Simulation summary

1. NH2N(ads) → NH2(ads) + N(ads) on the Mo(110) surface: harmonic transition-state theory on RPBE//rev-vdW-DF2 decadic logarithm of the forward rate coefficient in s⁻¹ at 200 °C 8.4, decadic logarithm of the forward rate coefficient in s⁻¹ at 300 °C 9.3, decadic logarithm of the forward rate coefficient in s⁻¹ at 400 °C 10.0, log10 of the reverse rate coefficient in s⁻¹ per surface site at 300 °C, for unit coverages of the reacting species -7.9
2. a-In–Ga–Zn–O with cation ratio In:Ga:Zn = 2:1:1, Zn atom (bonded to 4 O at 1.93 to 2.07 Å), pristine structure from quench run 6: r²SCAN with semicore states (remark: such values missed their lab check; a learned potential made the glass) ⁶⁷Zn quadrupolar coupling constant C_Q -16.1 MHz
3. wurtzite GaN with 37.5% Sc on the cation sublattice, stress-free, Ga30Sc18N48 SQS supercell, one configuration: HSE06 unit-cell dimension a 3.318 Å, unit-cell dimension along the c axis 5.206 Å
4. gas-phase dissociative ionization e⁻ + Mo(NtBu)(OH)2 → Mo(NtBu)(OH) + OH⁺ + 2 e⁻: r²SCAN-D4//ωB97X-D3(BJ) (remark: not checked against measurements; a ground state's spin is unsure) thermochemical reaction threshold ΔE(0 K) 17.10 eV
5. gaseous GeMeF, name: fluoro(methyl)germanium: ωB97X-D3(BJ) energy of zero-point vibrations 1.011 eV, smallest harmonic wavenumber 76 cm-1, highest harmonic frequency ω_max 3151 cm-1
6. α-Al2O3 in R-3c, Si on Al's site, charge +1, no free-carrier scattering, 1e20 defects/cm³, averaged over directions: r²SCAN + T-matrix and Boltzmann transport (remark: this method missed its lab check on dopants that give free carriers; the defect's scattering is probably a little low) 300 K lattice thermal conductivity with phonon MFPs boundary-limited to 20 nm 12.7 W/mK, 300 K lattice thermal conductivity with phonon MFPs boundary-limited to 100 nm 21.6 W/mK, 300 K lattice thermal conductivity with phonon MFPs boundary-limited to 1000 nm 32.2 W/mK
7. (110) 180° domain wall in tetragonal BaTiO3, under -2% biaxial strain in the plane normal to the polar axis: r²SCAN+rVV10 average barium bond length within a domain 2.825 Å, average titanium bond length within a domain 2.001 Å, average bond length of Ba at the domain wall 2.824 Å, average bond length of Ti at the domain wall 2.000 Å, mean barium bond length at the transition state of the moving domain wall 2.824 Å, mean titanium bond length at the transition state of the moving domain wall 1.998 Å
8. the gas-phase reaction Ru(MeCp)(dmpd) → Ru(dmpd) + MeCp, dmpd: 2,4-dimethylpentadienyl: a collision-limit estimate on CCSD(T)//PBE0-D3(BJ) (remark: not checked against measurements) log10 k∞ (s⁻¹), upper bound, 200 °C -39.2, log10 k∞ (s⁻¹), upper bound, 300 °C -28.6, log10 k∞ (s⁻¹), upper bound, 400 °C -21.1
9. a free-standing (001) film of 9 cation layers cut from rutile (P42/mnm) TiO2, bare: r²SCAN+rVV10 (remark: not checked against measurements) effective coordination number in cation layer 1 from the surface, averaged over both faces 3.9, effective coordination number in cation layer 2 from the surface, averaged over both faces 5.2, effective coordination number in cation layer 3 from the surface, averaged over both faces 5.4, effective coordination number in cation layer 4 from the surface, averaged over both faces 5.5, effective coordination number in cation layer 5 from the surface, averaged over both faces 6.0
10. BN in No. 216, Frank partial bounding an extrinsic stacking fault, Burgers vector b = 1/3⟨111⟩, dislocation line ∥ ⟨110⟩, stacking fault plane (111), most stable core found, periodic dipole array, core–core distance 12 Å: r²SCAN (remark: not checked against measurements) minimum relative change in atomic Voronoi volume at the N core, relative to bulk -13.1 %, maximum change in atomic Voronoi volume relative to bulk at the N core 16.7 %
11. Zn(C2H5)2(a) → Zn(C2H5)(a) + C2H5(a) on the cobalt (0001) surface: optB88-vdW//rev-vdW-DF2 (remark: the same calculation in rev-vdW-DF2 missed its lab check; it probably has a faster way to split; no saddle, as the path falls straight to the products; a reactant or product has no intact minimum) apparent activation energy along the proposed path, relative to the reactant in the gas phase -1.29 eV
12. clean TiN(100) surface, reaction HCOOH → O2CH* + H* (by O-H scission, with the H going to the surface's N), supercell area 1.16 nm², p_gas = 10 Pa: transition-state theory on rev-vdW-DF2//r²SCAN+rVV10 (remark: this method missed its lab check on sticking probabilities) log10[k(250 °C)/s⁻¹] for the adsorbed precursor state reacting 12.9, log10 of the back-reaction rate constant in s⁻¹ at 250 °C 8.2, log10 of the site-normalised forward rate (s⁻¹) at 250 °C, reverse step neglected 4.5